LDA gives O3-type NaCrO₂ a calculated band gap of 0.7 eV.
PW91 gives 6H-SiC (P6₃mc, hexagonal) a calculated band gap of 2.1 eV. In the lab, it shows a band gap of 3.0 eV (6H, 300 K).
r2SCAN predicts that Cu₃Au₅ (I4/mmm, tetragonal) (uniaxial [110] strain of -2.4%) has a calculated band gap of 0.0 eV.
HSE06@PBE predicts that SiO₂ (Ama2, orthorhombic) ((100) plane strained biaxially by -2%) has a calculated band gap of 7.6 eV. Measurements on unstrained SiO2 (quartz, P3121) find a band gap of 9.0 eV (approximate).
rev-vdW-DF2 predicts that NbW₂MoS₈ (P3m1, trigonal) ((0001) plane strained biaxially by -1.5%) has a calculated band gap of 0.0 eV.
B3PW91 predicts that B1 YN has a calculated band gap of 1.4 eV. In the lab, it shows a band gap of 1.5 eV.
PBE+D3(BJ) predicts that Ba₂HgSnH₈ (P4mm, tetragonal) has a calculated band gap of 0.0 eV.
r2SCAN predicts that ordered PdSe₀.₇₅S₁.₂₅ (R3, rhombohedral) ((101̄0) plane strained biaxially by +1%) has a calculated band gap of 0.0 eV.
PBE0@PBE predicts that PbSi5C6 (P31m) has a calculated band gap of 3.7 eV.
rev-vdW-DF2 gives Mo3ReS8 (P-6m2) (+2% uniaxial strain along [11-20], other dimensions held) a calculated band gap of 0.0 eV.
LAK predicts that MoMnAl (I4mm, tetragonal) has a calculated band gap of 0.0 eV.
HSE06 gives a 2D slab of Co₂AsI a calculated band gap of 0.0 eV.